Formula	Symmetry	Theory	Result
Ti2AsTe2	R-3m	the Boltzmann equation for a metal (on r²SCAN's electron-phonon coupling, with PBEsol's spin-orbit correction)	mean free path of electrons at 300 K in r2SCAN, with any correction for spin-orbit coupling 4.3 nm; phonon-limited resistivity at 300 K in r2SCAN, with any correction for spin-orbit coupling 59.01 μΩ cm; resistivity at 300 K of a square wire 8 nm wide in r2SCAN, with any correction for spin-orbit coupling 59.3 μΩ cm; Drude lifetime of the electrons at 300 K in r2SCAN, with any correction for spin-orbit coupling 9.5 fs; ratio of the highest to the lowest resistivity by direction 5.98; phonon-limited resistivity at 300 K along the best direction 42.63 μΩ cm
trigonal ScHf2N3	P-3m1, #164	the Boltzmann equation for a metal (on r²SCAN's electron-phonon coupling, with PBEsol's spin-orbit correction)	mean free path of electrons at 300 K in r2SCAN, with any correction for spin-orbit coupling 6.7 nm; phonon-limited resistivity at 300 K 15.10 μΩ cm; resistivity at 300 K of a square wire 8 nm wide in r2SCAN, with any correction for spin-orbit coupling 24.9 μΩ cm; Drude lifetime of the electrons at 300 K in r2SCAN, with any correction for spin-orbit coupling 6.5 fs; ratio of the highest to the lowest resistivity by direction in r2SCAN, with any correction for spin-orbit coupling 1.14; phonon-limited resistivity at 300 K along the best direction in r2SCAN, with any correction for spin-orbit coupling 14.49 μΩ cm
hexagonal ScRh6Ge4	P-6m2, #187	phonons alone in r²SCAN, at 300 K	mean free path of electrons at 300 K in r2SCAN, with any correction for spin-orbit coupling 6.9 nm; phonon-limited resistivity at 300 K in r2SCAN, with any correction for spin-orbit coupling 39.86 μΩ cm
tetragonal CaAu4Cd2	I4/mmm, #139	the Boltzmann equation for a metal (on r²SCAN's electron-phonon coupling, with PBEsol's spin-orbit correction)	mean free path of electrons at 300 K in r2SCAN, with any correction for spin-orbit coupling 12.3 nm; phonon-limited resistivity at 300 K in r2SCAN, with any correction for spin-orbit coupling 15.38 μΩ cm; resistivity at 300 K of a square wire 8 nm wide in r2SCAN, with any correction for spin-orbit coupling 32.3 μΩ cm; Drude lifetime of the electrons at 300 K 11.5 fs; ratio of the highest to the lowest resistivity by direction in r2SCAN, with any correction for spin-orbit coupling 1.42; phonon-limited resistivity at 300 K along the best direction in r2SCAN, with any correction for spin-orbit coupling 13.87 μΩ cm
Mg8Ru	I4/mmm	phonons alone in r²SCAN, at 300 K	mean free path of electrons at 300 K in r2SCAN, with any correction for spin-orbit coupling 17.1 nm; phonon-limited resistivity at 300 K in r2SCAN, with any correction for spin-orbit coupling 14.03 μΩ cm
LiTiPd6	P4/mmm	phonons alone in r²SCAN, at 300 K	mean free path of electrons at 300 K in r2SCAN, with any correction for spin-orbit coupling 4.6 nm; phonon-limited resistivity at 300 K in r2SCAN, with any correction for spin-orbit coupling 28.27 μΩ cm
hexagonal Sc5Ge3	P63/mcm, #193	phonons alone in r²SCAN, at 300 K	mean free path of electrons at 300 K in r2SCAN, with any correction for spin-orbit coupling 4.5 nm; phonon-limited resistivity at 300 K in r2SCAN, with any correction for spin-orbit coupling 86.22 μΩ cm
rhombohedral La2Mg2Al15	R-3m, #166	phonons alone in r²SCAN, at 300 K	mean free path of electrons at 300 K in r2SCAN, with any correction for spin-orbit coupling 6.4 nm; phonon-limited resistivity at 300 K in r2SCAN, with any correction for spin-orbit coupling 23.44 μΩ cm
monoclinic Sc4SbTe4	C2/m, #12	the Boltzmann equation for a metal (on r²SCAN's electron-phonon coupling, with PBEsol's spin-orbit correction)	mean free path of electrons at 300 K in r2SCAN, with any correction for spin-orbit coupling 9.7 nm; phonon-limited resistivity at 300 K in r2SCAN, with any correction for spin-orbit coupling 35.55 μΩ cm; resistivity at 300 K of a square wire 8 nm wide in r2SCAN, with any correction for spin-orbit coupling 62.8 μΩ cm; Drude lifetime of the electrons at 300 K 19.2 fs; ratio of the highest to the lowest resistivity by direction in r2SCAN, with any correction for spin-orbit coupling 1.56; phonon-limited resistivity at 300 K along the best direction in r2SCAN, with any correction for spin-orbit coupling 30.27 μΩ cm
tetragonal Hf3Tc2Tl	P4/mmm, #123	the Boltzmann equation for a metal (on r²SCAN's electron-phonon coupling, with PBEsol's spin-orbit correction)	mean free path of electrons at 300 K in r2SCAN, with any correction for spin-orbit coupling 8.4 nm; phonon-limited resistivity at 300 K 27.18 μΩ cm; resistivity at 300 K of a square wire 8 nm wide in r2SCAN, with any correction for spin-orbit coupling 40.1 μΩ cm; Drude lifetime of the electrons at 300 K in r2SCAN, with any correction for spin-orbit coupling 13.0 fs; ratio of the highest to the lowest resistivity by direction in r2SCAN, with any correction for spin-orbit coupling 2.63; phonon-limited resistivity at 300 K along the best direction in r2SCAN, with any correction for spin-orbit coupling 21.56 μΩ cm
YZr3N4	Pm-3m	phonons alone in r²SCAN, at 300 K	mean free path of electrons at 300 K in r2SCAN, with any correction for spin-orbit coupling 5.4 nm; phonon-limited resistivity at 300 K in r2SCAN, with any correction for spin-orbit coupling 16.88 μΩ cm
hexagonal Li3MgGa2	P63/mmc, #194	phonons alone in r²SCAN, at 300 K	mean free path of electrons at 300 K in r2SCAN, with any correction for spin-orbit coupling 5.9 nm; phonon-limited resistivity at 300 K in r2SCAN, with any correction for spin-orbit coupling 30.09 μΩ cm
orthorhombic Ta6W5Ir	Immm, #71	the Boltzmann equation for a metal (on r²SCAN's electron-phonon coupling, with PBEsol's spin-orbit correction)	mean free path of electrons at 300 K in r2SCAN, with any correction for spin-orbit coupling 14.0 nm; phonon-limited resistivity at 300 K in r2SCAN, with any correction for spin-orbit coupling 9.72 μΩ cm; resistivity at 300 K of a square wire 8 nm wide in r2SCAN, with any correction for spin-orbit coupling 21.0 μΩ cm; Drude lifetime of the electrons at 300 K in r2SCAN, with any correction for spin-orbit coupling 18.6 fs; ratio of the highest to the lowest resistivity by direction 1.37; phonon-limited resistivity at 300 K along the best direction 8.40 μΩ cm
orthorhombic CaPdIn2	Cmcm, #63	phonons alone in r²SCAN, at 300 K	mean free path of electrons at 300 K in r2SCAN, with any correction for spin-orbit coupling 10.7 nm; phonon-limited resistivity at 300 K 15.81 μΩ cm
orthorhombic Y4Ni3Rh	Pmm2, #25	phonons alone in r²SCAN, at 300 K	mean free path of electrons at 300 K in r2SCAN, with any correction for spin-orbit coupling 4.8 nm; phonon-limited resistivity at 300 K in r2SCAN, with any correction for spin-orbit coupling 33.98 μΩ cm
cubic Nb3Mo	Fm-3m, #225	phonons alone in r²SCAN, at 300 K	mean free path of electrons at 300 K in r2SCAN, with any correction for spin-orbit coupling 4.8 nm; phonon-limited resistivity at 300 K 11.73 μΩ cm